First-principles data

V7HfGd7SiO32 in Fmm2, #42 / HSE / calculated minimum direct energy gap: 3.10 eV / theoretical density: 5.51 g cm⁻³ / ΔE vs. competing phases: 151 meV per atom
MoSeS in P-3m1, #164 / HSE / calculated minimum direct energy gap: 1.99 eV
SnZnP2 in P31m, #157 / HSE / calculated minimum direct energy gap: 1.34 eV / calculated band gap with SOC: 1.32 eV [measured: SnZnP2 (I-42d): band gap = 1.45 eV (298 K); SnZnP2 (chalcopyrite, I-42d): band gap = 1.45 eV]
W2NbCuSe6 in P63/mcm, #193 / HSE / calculated minimum direct energy gap: 1.12 eV
SnSiS4 in I-4 / HSE / calculated minimum direct energy gap: 3.44 eV / calculated band gap with SOC: 3.38 eV
Lu2Ca6O9 in P-3m1, #164 / HSE / calculated minimum direct energy gap: 5.61 eV
Bi2Be2SiO7 in P-421m / HSE / calculated minimum direct energy gap: 3.50 eV
SnTiPbO6 in P42nm, #102 / HSE / calculated minimum direct energy gap: 2.99 eV
CuGe12Si16P3 in P1, #1 / HSE / calculated minimum direct energy gap: 0.82 eV / calculated band gap with SOC: 0.58 eV
In2CuAsTe2 in I-4m2, #119 / HSE / calculated minimum direct energy gap: 0.63 eV / calculated band gap with SOC: 0.42 eV
MoK2TeF12 in P1, #1 / HSE / calculated minimum direct energy gap: 3.04 eV
ZrBa4O6 in R-3c, #167 / r2SCAN0 / calculated minimum direct energy gap: 5.52 eV / theoretical density: 6.12 g cm⁻³ / ΔE vs. competing phases: 57 meV per atom
Ir2Cs3H9 in R-3c, #167 / HSE / calculated minimum direct energy gap: 3.66 eV / calculated band gap with SOC: 3.58 eV
Mn2GeO6 in Pbcn, #60 / HSE / calculated minimum direct energy gap: 3.03 eV
Ta2LaCsO7 in Pmc21, #26 / HSE / calculated minimum direct energy gap: 4.18 eV / calculated band gap with SOC: 4.18 eV
Al7As3S6 in F222 / HSE / calculated minimum direct energy gap: 2.59 eV
B3AsP2 in Cmc21, #36 / HSE06+D3 / calculated minimum direct energy gap: 1.66 eV / calculated band gap with SOC: 1.62 eV / theoretical density: 3.95 g cm⁻³ / ΔE vs. competing phases: 13 meV per atom
ScAlO3 in P63/mmc / HSE / calculated minimum direct energy gap: 6.31 eV / theoretical density: 3.86 g cm⁻³ / ΔE vs. competing phases: 23 meV per atom [measured: ScAlO3 (perovskite, Pnma): density = 4.28 g/cm³]
RhCrO3 in R-3, #148 / HSE / calculated minimum direct energy gap: 3.55 eV / theoretical density: 6.71 g cm⁻³ / ΔE vs. competing phases: 26 meV per atom
MgTi2O4 in I41/a / r2SCAN+U / calculated minimum direct energy gap: 0.98 eV
Si6Se in Cmcm, #63 / HSE / calculated minimum direct energy gap: 0.63 eV / calculated band gap with SOC: 0.62 eV
In4TeSe3 in R-3m / HSE / calculated minimum direct energy gap: 1.03 eV / calculated band gap with SOC: 0.98 eV
MgDyB5O10 in P21/c, #14 / HSE (remark: 4f levels left out) / calculated minimum direct energy gap: 8.12 eV
CsInRuC6N6 in F-43m, #216 / r²SCAN / calculated minimum direct energy gap: 5.01 eV
Mo11K24O45 in P1, #1 / HSE / calculated minimum direct energy gap: 1.66 eV
ordered PtAs0.5P1.5 in P21, #4 / HSE / calculated minimum direct energy gap: 1.89 eV / calculated band gap with SOC: 1.29 eV
Zn2Mg4As3N9 in Cmc21, #36 / HSEsol / calculated minimum direct energy gap: 3.93 eV / calculated band gap with SOC: 3.79 eV / theoretical density: 4.62 g cm⁻³ / ΔE vs. competing phases: 1 meV per atom
Hg2CuBS4 in I-4, #82 / HSE / calculated minimum direct energy gap: 1.25 eV / calculated band gap with SOC: 1.26 eV
BeOsSi in I4mm, #107 / HSE / calculated minimum direct energy gap: 2.37 eV / calculated band gap with SOC: 1.17 eV
Sr4Li4Sb3As in Pmn21, #31 / HSE / calculated minimum direct energy gap: 1.29 eV / calculated band gap with SOC: 1.14 eV
Ba4NaO4 in I4/m, #87 / HSE / calculated minimum direct energy gap: 1.47 eV
BiSrO3 in P42/n, #86 / HSE / calculated minimum direct energy gap: 2.01 eV